Computed values

Ca3Ga2Al4 [C2/m] / r²SCAN / elastic stiffness C11: 107 GPa / elastic stiffness C12: 24.9 GPa / elastic stiffness C13: 22.7 GPa / elastic stiffness C22: 132 GPa / elastic stiffness C23: 31.9 GPa / elastic stiffness C33: 87.7 GPa
CFeGe2MnY2 [Cm] / r²SCAN / elastic stiffness C46: 5.6 GPa
Mn12N5 [P-31m] / r²SCAN / elastic stiffness C11: 199 GPa / elastic stiffness C12: 46.4 GPa / elastic stiffness C13: 45.6 GPa / elastic stiffness C33: 191 GPa / elastic stiffness C44: 84.0 GPa / elastic stiffness C15: -1.6 GPa
B4Cl5La4 [C2/m] / r²SCAN / elastic stiffness C11: 32.6 GPa / elastic stiffness C12: 7.6 GPa / elastic stiffness C13: 22.7 GPa / elastic stiffness C22: 161 GPa / elastic stiffness C23: 17.4 GPa / elastic stiffness C33: 84.1 GPa
C8H8Cl2CoN2S2 [C2/c] / r2SCAN+rVV10 / elastic stiffness C44: 8.4 GPa / elastic stiffness C55: 29.1 GPa / elastic stiffness C66: 5.2 GPa / elastic stiffness C15: 31.4 GPa / elastic stiffness C25: 4.1 GPa / elastic stiffness C35: 22.0 GPa
Nb3Ta2W2 [C2/m] / r²SCAN / elastic stiffness C44: 54.9 GPa / elastic stiffness C55: 56.2 GPa / elastic stiffness C66: 67.2 GPa / elastic stiffness C15: -11.1 GPa / elastic stiffness C25: -7.9 GPa / elastic stiffness C35: 14.7 GPa
O3PbS2 [Pbca] / r2SCAN+rVV10 / elastic stiffness C44: 11.4 GPa / elastic stiffness C55: 13.7 GPa / elastic stiffness C66: 18.5 GPa
Zr4InAl [C2/m] / r²SCAN / elastic stiffness C46: -5.1 GPa
MgFeTi4O10 [Amm2] / r2SCAN+U / elastic stiffness C44: 52.5 GPa / elastic stiffness C55: 71.2 GPa / elastic stiffness C66: 74.8 GPa
Y4RhAu3 [P4/mmm] / r²SCAN / elastic stiffness C11: 148 GPa / elastic stiffness C12: 75.2 GPa / elastic stiffness C13: 77.3 GPa / elastic stiffness C33: 141 GPa / elastic stiffness C44: 31.1 GPa / elastic stiffness C66: 36.4 GPa
CaScCu2Si2 [P-3m1] / r²SCAN / elastic stiffness C11: 204 GPa / elastic stiffness C12: 38.0 GPa / elastic stiffness C13: 53.5 GPa / elastic stiffness C33: 95.4 GPa / elastic stiffness C44: 44.6 GPa / elastic stiffness C14: 7.0 GPa
Fe2SeS [P4mm] / r2SCAN+rVV10 / elastic stiffness C11: 80.6 GPa / elastic stiffness C12: 36.1 GPa / elastic stiffness C13: 14.9 GPa / elastic stiffness C33: 28.9 GPa / elastic stiffness C44: 13.6 GPa / elastic stiffness C66: 49.9 GPa
AuBaLaSe2Te [Cmcm] / r2SCAN+rVV10 (remark: elastically unstable) / elastic stiffness C44: -16.6 GPa / elastic stiffness C55: 21.3 GPa / elastic stiffness C66: 30.2 GPa
AgSbSeTe [P4/mmm] / r2SCAN+rVV10 / elastic stiffness C11: 103 GPa / elastic stiffness C12: 78.6 GPa / elastic stiffness C13: 33.1 GPa / elastic stiffness C33: 111 GPa / elastic stiffness C44: 15.8 GPa / elastic stiffness C66: 46.8 GPa
C15H10KNO5 [P21] / r2SCAN+rVV10 / elastic stiffness C11: 46.0 GPa / elastic stiffness C12: 14.3 GPa / elastic stiffness C13: 22.3 GPa / elastic stiffness C22: 32.6 GPa / elastic stiffness C23: 14.5 GPa / elastic stiffness C33: 39.2 GPa
GaPt5Ti6 [C2/m] / r²SCAN / elastic stiffness C44: 85.6 GPa / elastic stiffness C55: 74.4 GPa / elastic stiffness C66: 65.2 GPa / elastic stiffness C15: 8.9 GPa / elastic stiffness C25: 32.0 GPa / elastic stiffness C35: -15.0 GPa
C8H19AlCl2N2 [P21] / r2SCAN+rVV10 / elastic stiffness C11: 23.3 GPa / elastic stiffness C12: 4.8 GPa / elastic stiffness C13: 3.6 GPa / elastic stiffness C22: 13.6 GPa / elastic stiffness C23: 8.1 GPa / elastic stiffness C33: 13.7 GPa
θ-alumina [C2/m] / r²SCAN / elastic stiffness C11: 298 GPa / elastic stiffness C12: 123 GPa / elastic stiffness C13: 148 GPa / elastic stiffness C22: 428 GPa / elastic stiffness C23: 70.7 GPa / elastic stiffness C33: 446 GPa
GaS6Y3 [Cmc21] / r²SCAN / elastic stiffness C44: 25.3 GPa / elastic stiffness C55: 27.0 GPa / elastic stiffness C66: 24.7 GPa
α-SnS [Pnma] / r2SCAN+rVV10 / elastic stiffness C44: 38.0 GPa / elastic stiffness C55: 25.1 GPa / elastic stiffness C66: 26.9 GPa
La6Bi3SbAs2 [C2/m] / r2SCAN+rVV10 / elastic stiffness C46: -9.1 GPa
N2PtRhSr2 [Pmmm] / r²SCAN / elastic stiffness C44: 36.6 GPa / elastic stiffness C55: 32.4 GPa / elastic stiffness C66: 26.5 GPa
AgS2Te [Pmn21] / r2SCAN+rVV10 / elastic stiffness C11: 51.6 GPa / elastic stiffness C12: 12.7 GPa / elastic stiffness C13: 16.6 GPa / elastic stiffness C22: 94.6 GPa / elastic stiffness C23: 34.2 GPa / elastic stiffness C33: 44.9 GPa
strontium metavanadate [Pnma] / r²SCAN / elastic stiffness C11: 144 GPa / elastic stiffness C12: 80.8 GPa / elastic stiffness C13: 54.2 GPa / elastic stiffness C22: 221 GPa / elastic stiffness C23: 46.8 GPa / elastic stiffness C33: 92.3 GPa